1. Na<sub>4</sub>CuO<sub>3</sub> in Cm, start: HSE06: G₀W₀@HSE06 band gap by G0W0 from HSE06 4.10 eV, least direct gap within one spin by G0W0 from HSE06 4.11 eV, splitting of the conduction edge between the spins by G0W0 from HSE06 0.00 eV, splitting of the valence edge between the spins by G0W0 from HSE06 0.00 eV
2. Cu2Cd3O5 in C2/c, start: HSE06: G₀W₀@HSE06 band gap by G0W0 from HSE06 1.44 eV, least direct gap within one spin by G0W0 from HSE06 1.73 eV, splitting of the conduction edge between the spins by G0W0 from HSE06 0.18 eV, splitting of the valence edge between the spins by G0W0 from HSE06 0.66 eV
3. Fe<sub>2</sub>ScVO<sub>6</sub> in R3, start: HSE06: G₀W₀@HSE06 band gap by G0W0 from HSE06 2.23 eV, least direct gap within one spin by G0W0 from HSE06 2.27 eV, splitting of the conduction edge between the spins by G0W0 from HSE06 1.88 eV, splitting of the valence edge between the spins by G0W0 from HSE06 1.70 eV
4. vanadium antimonate in I4<sub>1</sub>md, start: HSE06: G₀W₀@HSE06 band gap by G0W0 from HSE06 2.16 eV, least direct gap within one spin by G0W0 from HSE06 2.77 eV, splitting of the conduction edge between the spins by G0W0 from HSE06 0.27 eV, splitting of the valence edge between the spins by G0W0 from HSE06 2.14 eV
5. CuCd<sub>2</sub>O<sub>3</sub> in Immm, start: HSE06: G₀W₀@HSE06 band gap by G0W0 from HSE06 1.51 eV, least direct gap within one spin by G0W0 from HSE06 2.35 eV, splitting of the conduction edge between the spins by G0W0 from HSE06 0.00 eV, splitting of the valence edge between the spins by G0W0 from HSE06 0.00 eV
6. InMoO<sub>3</sub> in R-3, start: HSE06: G₀W₀@HSE06 band gap by G0W0 from HSE06 2.36 eV, least direct gap within one spin by G0W0 from HSE06 2.52 eV, splitting of the conduction edge between the spins by G0W0 from HSE06 0.00 eV, splitting of the valence edge between the spins by G0W0 from HSE06 0.00 eV
7. MgFeVO<sub>4</sub> in Imma, start: HSE06: G₀W₀@HSE06 band gap by G0W0 from HSE06 1.88 eV, least direct gap within one spin by G0W0 from HSE06 2.01 eV, splitting of the conduction edge between the spins by G0W0 from HSE06 2.56 eV, splitting of the valence edge between the spins by G0W0 from HSE06 1.68 eV
8. CuMg<sub>4</sub>Ni<sub>3</sub>O<sub>8</sub> in C2/m, start: HSE06: G₀W₀@HSE06 band gap by G0W0 from HSE06 4.62 eV, least direct gap within one spin by G0W0 from HSE06 4.86 eV, splitting of the conduction edge between the spins by G0W0 from HSE06 0.96 eV, splitting of the valence edge between the spins by G0W0 from HSE06 0.31 eV
9. CuFe(BO3)2 in R-3, start: HSE06: G₀W₀@HSE06 band gap by G0W0 from HSE06 2.57 eV, least direct gap within one spin by G0W0 from HSE06 2.72 eV, splitting of the conduction edge between the spins by G0W0 from HSE06 1.74 eV, splitting of the valence edge between the spins by G0W0 from HSE06 0.28 eV
10. Cu<sub>2</sub>CoO<sub>2</sub> in Cccm, start: HSE06: G₀W₀@HSE06 band gap by G0W0 from HSE06 3.03 eV, least direct gap within one spin by G0W0 from HSE06 3.03 eV, splitting of the conduction edge between the spins by G0W0 from HSE06 0.00 eV, splitting of the valence edge between the spins by G0W0 from HSE06 0.00 eV
11. LiCuMg3Ni3O8 in R-3m, start: HSE06: G₀W₀@HSE06 band gap by G0W0 from HSE06 2.43 eV, splitting of the conduction edge between the spins by G0W0 from HSE06 3.12 eV, splitting of the valence edge between the spins by G0W0 from HSE06 0.19 eV
12. CuCd<sub>4</sub>O<sub>5</sub> in I4/m, start: HSE06: G₀W₀@HSE06 band gap by G0W0 from HSE06 1.28 eV, least direct gap within one spin by G0W0 from HSE06 1.33 eV, splitting of the conduction edge between the spins by G0W0 from HSE06 0.00 eV, splitting of the valence edge between the spins by G0W0 from HSE06 0.00 eV